formula & space group & case & method & remark & lattice contribution to the thermal conductivity at 200 K [W/(m·K)] & lattice contribution to the thermal conductivity at 400 K [W/(m·K)] & lattice contribution to the thermal conductivity at 600 K [W/(m·K)] \\
\hline
4H-silicon carbide & No. 186 & tantalum interstitial, 4H polytype, +3 charge state, defect concentration 1×10²⁰ cm⁻³, free-carrier scattering neglected, directionally averaged & HSE06 (partly with r²SCAN force constants) + T-matrix and Boltzmann transport & the same calculation in r2SCAN missed its lab check on dopants that give free carriers; the defect's scattering is probably a little low; from a small supercell, whose images affect the defect strongly & 141 & 83.1 & 63.9 \\
zinc-blende InAs & F-43m & Sn on As's site, charge +1, 2 unpaired electrons, no free-carrier scattering, 1e20 defects/cm³ & PBEsol (partly with r²SCAN force constants) + T-matrix and Boltzmann transport & the same calculation in r2SCAN missed its lab check on dopants that give free carriers; the defect's scattering is probably a little low; leaves out scattering by the defect's spin or reorientation; rough, as its electronic state depends on the k-points; the host's gap nearly or wholly closes in this functional & 15.6 & 8.62 & 5.87 \\